Calculated properties

Within r2SCAN+rVV10, the reaction O-SiHCl2* + NH2 → O-SiCl2* + NH3 (hydrogen abstraction by a radical; following O-H* + SiHCl3 → O-SiHCl2* + HCl; the grafted Si is bonded to one O of the surface) on α-cristobalite SiO₂(101) surface with 4.9 single silanol groups/nm² (cell area 1.63 nm²) is found to have a N-H distance at the transition state (a bond that the reaction forms) of 1.58 Å, a Si-H distance at the transition state (a bond that the reaction breaks) of 1.55 Å and a lower bound on the transition state's imaginary frequency of 367 cm-1.

The etch step (*C)3SiH + NF2(g) → (*C)3Si• + NHF2(g) (NF2• taking H) on 4H-SiC(0001), with one H on each top Si atom (0.98 nm² cell) was studied in r2SCAN+rVV10 (remark: on the hexagonally stacked one of this polytype's two terraces), where its N-H distance at the transition state (a bond that the reaction forms) equals 1.26 Å, its Si-H distance at the transition state (a bond that the reaction breaks) equals 1.83 Å and its lower bound on the transition state's imaginary frequency equals 1392 cm-1.

The reaction NH2* + H* → NH3(g) (recombinative desorption) at two neighbouring top atoms (Ga-NH2 and Ga-H) on otherwise H-covered GaN(0001), strained by +3.0% in its plane (H on three top atoms in four, 1.11 nm² cell) was studied in r2SCAN+rVV10, where its N-H distance at the transition state (a bond that the reaction forms) equals 1.45 Å, its Ga-H distance at the transition state (a bond that the reaction breaks) equals 1.80 Å, its Ga-N distance at the transition state (a bond that the reaction breaks) equals 1.93 Å and its lower bound on the transition state's imaginary frequency equals 1183 cm-1.

Within r2SCAN+rVV10, the etch step *NH2 + *NH → *N + NH3(g) (NH3 forming from NH2 and a neighbouring NH; once the site has reacted with 3 HCl) on bare (10-10) facet of AlN (0.93 nm² supercell) is found to have a N-H distance at the transition state (a bond that the reaction forms) of 1.28 Å, a N-H distance at the transition state (a bond that the reaction breaks) of 1.57 Å, a N-Al distance at the transition state (a bond that the reaction breaks, shorter of two) of 2.00 Å, a N-Al distance at the transition state (a bond that the reaction breaks, longer of two) of 2.30 Å and a lower bound on the transition state's imaginary frequency of 1304 cm-1.